First-principles data

orthorhombic lead difluoride (Immm), Bi-on-Pb substitution, +1.6% (110) epitaxial strain, dopant fraction 1/8
functional: PBEsol
remark: doubtful
cell spin magnetic moment: 0.324 Bohr magnetons
largest local spin magnetic moment μ$_{spin}$: 0.041 Bohr magnetons

ScAgP2S6 (P-31c), sheet, 2 layers
functional: LDA
electron effective mass m*: 1.81 m₀

LaBr2Cl (Pm)
functional: PBE
remark: doubtful: it includes the strain energy of another functional's geometry
E$_{f}$: -2.22 eV per atom

monoclinic Nb$_{3}$As$_{3}$IBr$_{2}$ (Cm)
functional: PBE
E$_{f}$: -0.34 eV per atom

trigonal GeBiSb$_{3}$Te$_{7}$ (P3m1), neutral vacant Te site (site 5 of 7), 36-atom supercell, referenced to the pure elements
functional: LDA
remark: doubtful: it includes the strain energy of another functional's geometry
formation energy: 1.92 eV

PtNiGe2 (P21/m), (010) surface, 7.2 Å film
functional: LDA
mean density of states in a window of roughly ±0.2 eV centred on E$_{F}$: 0.516 states/eV per atom

hcp ruthenium metal (P6$_{3}$/mmc), (0001) surface plane, d$_{slab}$ = 12.9 Å
functional: PBEsol+SOC
remark: doubtful: it includes the strain energy of another functional's geometry
E$_{surf}$: 3.00 J/m^2

cubic BaSrHfTiO$_{6}$ (F$\bar{4}$3m)
functional: PW91
atomic volume: 13.6 A^3/atom

SrH4O3 (Pmc21), sheet, 2 layers
functional: HSE06@PBE
calculated minimum direct band gap: 5.873 eV

Sc2BiSbSe4Te2 (Cm), sheet, 1 layer
functional: LDA
remark: doubtful
E$_{vac}$ − E$_{CBM}$: 3.37 eV

rhombohedral Cd$_{2}$AsI (R3m), neutral vacant Cd site (4-fold site), simulation box of 28 atoms
functional: B3LYP
cell spin magnetic moment: 2 Bohr magnetons
largest local spin magnetic moment μ$_{spin}$: 0.236 Bohr magnetons

tetragonal TaSiAs (P4/nmm), (100) surface plane, d$_{slab}$ = 5.2 Å
functional: PBEsol
average nearest-neighbor distance: 2.578 Å
slab thickness between the outermost nuclei: 3.497 Å
shortest interatomic distance: 2.469 Å

monoclinic ScInN$_{2}$ (C2/m), (010) surface plane, d$_{slab}$ = 4.9 Å
functional: PBE
average nearest-neighbor distance: 2.192 Å
slab thickness between the outermost nuclei: 3.399 Å
shortest interatomic distance: 2.040 Å

cubic iron (Fm$\bar{3}$m)
functional: PBE
remark: doubtful
mean density of states in a window of roughly ±0.4 eV centred on E$_{F}$: 1.754 states/eV per atom
Voigt–Reuss–Hill shear modulus: 171.2 GPa
Hill-averaged Young's modulus: 427.9 GPa
single-crystal elastic constant C11: 422.3 GPa
single-crystal elastic constant C12: 216.0 GPa
single-crystal elastic constant C44: 240.5 GPa
observed: Fe (Im-3m): Young's modulus 207 GPa (annealed); Fe (α bcc, Im-3m): shear modulus 82 GPa

MnFe2Co (P4mm), (110) surface, 4.0 Å film
functional: r²SCAN
E$_{vac}$ − E$_{F}$: 4.27 eV

MnPdGe, (10-10) film, about 10 Å thick
functional: PBEsol
E$_{vac}$ − E$_{F}$: 4.55 eV